## amorphous SiO2 surface with an OH density of 4.1 nm⁻², reaction [C2H3O2]* + MoOF4 → F* + [C2H3O2]MoOF3 at a full inhibitor layer of acetic acid (bound by AcOH + OH* → C2H3O2* + H2O; 3.4 per nm²), less one molecule per cell,, 1.45 nm² cell, gas at 10 Pa
transition-state theory on HSE06-D3(BJ)//r2SCAN+rVV10 results
remark: not checked against measurements; from a constrained structure, not a true saddle; one patch of a glass that a learned potential made; the slab has a lower form; with estimated vibrations
Arrhenius activation energy of the reaction from the adsorbed state (400 °C): 0.78 eV
log10 of the rate constant of the reaction from the adsorbed state in s⁻¹ (400 °C): 7.4
log10 of the reverse rate constant in s⁻¹ (400 °C): 7.7
log10 of the reaction probability per collision (400 °C): -3.2

## a-Si3N4 with an areal density of 4.3 per nm² for NH2 and 4.3 per nm² for NH, reaction N-H* + HBpin → N-B(pin)* + H2 (HBpin = pinacolborane), 1.16 nm² cell, gas at 10 Pa
transition-state theory on r2SCAN+rVV10 results
remark: this method missed its lab check on sticking probabilities; its edge-sharing tetrahedra may be unusually reactive; one patch of a glass that a learned potential made; the slab has a lower form
Arrhenius activation energy of the reaction from the adsorbed state (250 °C): 0.86 eV
log10 of the prefactor of the reaction from the adsorbed state in s⁻¹ (250 °C): 12.4
log10 of the rate constant of the reaction from the adsorbed state in s⁻¹ (250 °C): 4.1
log10 of the reverse rate constant in s⁻¹ (250 °C): -3.0
log10 of the reaction probability per collision (250 °C): -6.2

## amorphous Al2O3 surface with an OH density of 7.2 nm⁻², reaction O-H* + Ru(EtCp)2 → O-Ru(EtCp)* + EtCpH (Ru(EtCp)2 = bis(ethylcyclopentadienyl)ruthenium) at a full inhibitor layer of acetic acid (bound by AcOH + OH* → C2H3O2* + H2O; 5.4 per nm²), less one molecule per cell,, 1.11 nm² cell, gas at 10 Pa
transition-state theory on rev-vdW-DF2//r2SCAN+rVV10 results
remark: not checked against measurements; from a constrained structure, not a true saddle; one patch of a glass that a learned potential made; the reference layer relaxed to a lower form; the slab has a lower form; with estimated vibrations
Arrhenius activation energy of the reaction from the adsorbed state (250 °C): 2.65 eV
log10 of the rate constant of the reaction from the adsorbed state in s⁻¹ (250 °C): -13.7
log10 of the reverse rate constant in s⁻¹ (250 °C): 7.9
log10 of the reaction probability per collision (250 °C): -25.3

## bare Ru(0001), reaction HfCp(NMe2)3 → C11H22HfN3* + H* (by C-H scission; HfCp(NMe2)3 = (cyclopentadienyl)tris(dimethylamido)hafnium) at a full inhibitor layer of methanesulfonic acid (bound by MeSO3H → CH3SO3* + ½ H2; 5.7 per nm²), less one molecule per cell,, 1.57 nm² cell, gas at 10 Pa
transition-state theory on rev-vdW-DF2//r2SCAN+rVV10 results
remark: not checked against measurements; the inhibitors move aside, over an unknown barrier; with estimated vibrations
Arrhenius activation energy of the reaction from the adsorbed state (250 °C): 1.04 eV
log10 of the rate constant of the reaction from the adsorbed state in s⁻¹ (250 °C): -1.7
log10 of the reaction probability per collision (250 °C): -16.3

## bare W(110) surface, reaction Hf(NMe2)4 → C8H23HfN4* + H* (by C-H scission; Hf(NMe2)4 = tetrakis(dimethylamido)hafnium) at a full inhibitor layer of 1,2-ethanedithiol (bound by ethanedithiol → C2H4* + 2 S* + H2; 2.0 per nm²), 1.48 nm² cell, gas at 10 Pa
transition-state theory on r2SCAN+rVV10 results
remark: not checked against measurements; the inhibitors move aside, over an unknown barrier; with estimated vibrations
Arrhenius activation energy of the reaction from the adsorbed state (250 °C): 0.38 eV
log10 of the prefactor of the reaction from the adsorbed state in s⁻¹ (250 °C): 13.1
log10 of the rate constant of the reaction from the adsorbed state in s⁻¹ (250 °C): 9.4
log10 of the reverse rate constant in s⁻¹ (250 °C): 6.8
log10 of the reaction probability per collision (250 °C): -3.0

## amorphous HfO2 surface with an OH density of 6.7 nm⁻², reaction O-H* + Ru(EtCp)2 → O-Ru(EtCp)* + EtCpH (Ru(EtCp)2 = bis(ethylcyclopentadienyl)ruthenium) at a full inhibitor layer of butanethiol (bound by BuSH + OH* → C4H9S* + H2O; 3.3 per nm²), less one molecule per cell,, 1.19 nm² cell, gas at 10 Pa
transition-state theory on r2SCAN+rVV10 results
remark: not checked against measurements; a lower path may exist; one patch of a glass that a learned potential made; with estimated vibrations
Arrhenius activation energy of the reaction from the adsorbed state (250 °C): 2.22 eV
log10 of the prefactor of the reaction from the adsorbed state in s⁻¹ (250 °C): 12.5
log10 of the rate constant of the reaction from the adsorbed state in s⁻¹ (250 °C): -8.9
log10 of the reverse rate constant in s⁻¹ (250 °C): 4.7
log10 of the forward rate per site in s⁻¹, ignoring the reverse reaction (250 °C): -14.0

## bare TiN(100), reaction Mo(PhEt)2 → C16H19Mo* + H* (by C-H scission, on the surface's metal atoms; Mo(PhEt)2 = bis(ethylbenzene)molybdenum) at a full inhibitor layer of acetylacetone (enol) (bound by Hacac → C5H7O2* + ½ H2; 3.4 per nm²), less one molecule per cell,, 1.78 nm² cell, gas at 10 Pa
transition-state theory on optB88-vdW//r2SCAN+rVV10 results
remark: not checked against measurements; its electronic state is in doubt; with estimated vibrations
Arrhenius activation energy of the reaction from the adsorbed state (250 °C): 1.94 eV
log10 of the rate constant of the reaction from the adsorbed state in s⁻¹ (250 °C): -5.9
log10 of the reaction probability per collision (250 °C): -16.3